fcc Cu Σ3(111)[11̄0] symmetrical tilt grain boundary with Sc solute (one segregated atom for every 0.66 nm² of boundary) was studied in r²SCAN (remark: this method missed its lab check), where its lowest segregation energy, referenced to a substitutional site in bulk Cu (negative values favour segregation) equals 0.05 eV.

Within r²SCAN, the Cu(111)/Si-terminated 3C-SiC(111) coincidence interface containing Mg (most open Cu site, solute density 1/0.72 nm⁻², coincidence cell 13:9, twist 13.9°, ε(SiC) = -1.4%, -1.4%) (remark: not checked against measurements; an idealized interface, with no sites tried inside the SiC) is found to have a ΔE_seg (bulk Cu substitutional reference, negative = exothermic segregation) of -0.07 eV.

Within RPBE, manganese segregated at the Cu(001)∥TiN(001) coincidence interface (interfacial solute density of one atom per 0.83 nm², 13:9 surface cells in coincidence at 33.7°, TiN side strained by 1.5% and 1.5%) (remark: not checked against measurements; an idealized interface, with no sites tried inside the TiN) is found to have a lowest segregation energy, referenced to a substitutional site in bulk Cu (negative values favour segregation) of -0.50 eV.

Within r²SCAN, Pd at the Cu(111)/α-quartz SiO₂(0001) coincidence interface with O-terminated SiO₂ (most open Cu site, solute density 1/0.66 nm⁻², coincidence cell 4:1, twist 0°, ε(SiO₂) = 2.8%, 2.8%) (remark: not checked against measurements; an idealized interface, with no sites tried inside the SiO2) is found to have a ΔE_seg (bulk Cu substitutional reference, negative = exothermic segregation) of 0.97 eV.

cobalt at the coincidence-site-lattice interface between copper (111) and tantalum-terminated rock-salt TaN(111) (substituting on the most compressed Cu site, one solute atom per 0.72 nm², matched at 13:9 surface cells, rotated by 13.9°, TaN strained by -2.3% and -2.3%) was studied in r²SCAN (remark: not checked against measurements; an idealized interface, with no sites tried inside the TaN; the partner has distorted), where its ΔE_seg (bulk Cu substitutional reference, negative = exothermic segregation) equals -0.01 eV.

Within r²SCAN, Zn at the coincidence interface of Cu(111) with bcc Ta(110) (solute coverage 1 atom per 0.78 nm², 14:10 coincidence cell, 10.2° rotation, Ta strained 3.1% and -2.7%) (remark: not checked against measurements; an idealized interface, with no sites tried inside the Ta) is found to have a lowest segregation energy, referenced to a substitutional site in bulk Cu (negative values favour segregation) of -0.07 eV.

Ag at the coincidence-site interface formed by Cu(111) and wurtzite-type AlN(0001̄) with N termination (solute in place of Cu, 0.8 Å away from the interface plane, areal density one solute per 0.72 nm², 13:9 cell matching, rotation angle 13.9°, AlN in-plane strains of -2.2% and -2.2%) was studied in r²SCAN (remark: not checked against measurements; an idealized interface, with no sites tried inside the AlN), where its ΔE_seg (bulk Cu substitutional reference, negative = exothermic segregation) equals -0.27 eV.

Within PBEsol, Bi at the coincidence interface of Cu(111) with Al-terminated α-Al2O3(0001) (one solute atom per 0.72 nm², matched at 13:4 surface cells, rotated by 13.9°, Al2O3 strained by -4.2% and -4.2%) (remark: not checked against measurements; an idealized interface, with no sites tried inside the Al2O3; the cell's two interfaces act on each other across the thin layer) is found to have a lowest segregation energy, referenced to a substitutional site in bulk Cu (negative values favour segregation) of -1.49 eV.

Ti at the coincidence interface of Cu(111) with Ti(0001) (one solute atom per 0.66 nm², matched at 4:3 surface cells, rotated by 30°, Ti strained by -0.6% and -0.6%) was studied in PBEsol (remark: not checked against measurements; an idealized interface, with no sites tried inside the Ti), where its lowest segregation energy, referenced to a substitutional site in bulk Cu (negative values favour segregation) equals -0.08 eV.

Mn solute at the Cu(111)∥BLG coincidence-lattice interface (substituting on the most open Cu site, one solute atom per 0.66 nm², matched at 12:13 surface cells, rotated by 16.1°, graphene strained by -1.5% and -1.5%) was studied in r²SCAN+rVV10 (remark: not checked against measurements; an idealized interface, with no sites tried inside the graphene), where its ΔE_seg (bulk Cu substitutional reference, negative = exothermic segregation) equals -0.08 eV.